{"formula": "an N dangling bond (backed by two Si) near the interface of Si3N4 on Si(001)", "case": "0.6 Å into the Si from interface 1", "xc": "DFT-HSE06", "remark": "one site in one model; shallow levels aren't counted", "thermodynamically stable charge state with the Fermi level at the Si valence band maximum [e]": 0.00, "stable defect charge at the n-type limit of the Si gap (E_F = E_CBM) [e]": -1}
{"formula": "a Si vacancy with added 3 H near the interface of HfO2 on Si(001)", "case": "3.1 Å into the Si from interface 1, the upper (001) face of Si against HfO2", "xc": "DFT-HSE06", "remark": "one site in one model; shallow levels aren't counted", "thermodynamically stable charge state with the Fermi level at the Si valence band maximum [e]": 1, "stable defect charge at the n-type limit of the Si gap (E_F = E_CBM) [e]": -1}
{"formula": "F-decorated O vacancy close to the interface of Si4O5N2 on Si(001)", "case": "a-Si4O5N2 side of interface 1, d = 1.5 Å", "xc": "HISS", "remark": "one site in one model; shallow levels aren't counted; the passivant doesn't stay bonded at the defect", "thermodynamically stable charge state with the Fermi level at the Si valence band maximum [e]": 1, "stable defect charge at the n-type limit of the Si gap (E_F = E_CBM) [e]": -1}
{"formula": "interstitial O near the SiO2/Si(110) interface", "case": "depth 5.7 Å in a-SiO2 from interface 2, q = 0: 1 H and 1 O neighbours, q = -2: 1 H and 1 Si neighbours", "xc": "DFT-HSE06", "remark": "one site in one model; shallow levels aren't counted; the defect moves or rebonds away from this site", "thermodynamically stable charge state with the Fermi level at the Si valence band maximum [e]": 0.00, "stable defect charge at the n-type limit of the Si gap (E_F = E_CBM) [e]": -2}
{"formula": "interstitial H near the interface of ZrO2/SiO2 on Si(001)", "case": "2.0 Å into the amorphous ZrO2 from interface 3, the second interface of SiO2 with ZrO2, bonded to 1 O at charge +1, bonded to 2 Zr at charge -1", "xc": "TASK", "remark": "one site in one model; shallow levels aren't counted; its depth differs with its charge", "thermodynamically stable charge state with the Fermi level at the Si valence band maximum [e]": 1, "stable defect charge at the n-type limit of the Si gap (E_F = E_CBM) [e]": -1}
{"formula": "an O vacancy near the interface of HfO2/SiO2 on Si(001)", "case": "0.1 Å into the amorphous HfO2 from interface 3, the second interface of SiO2 with HfO2, at a site bonded to 2 Hf + 1 Si", "xc": "HISS", "remark": "one site in one model; shallow levels aren't counted; a lower structure may be missing", "thermodynamically stable charge state with the Fermi level at the Si valence band maximum [e]": 2, "stable defect charge at the n-type limit of the Si gap (E_F = E_CBM) [e]": 0.00}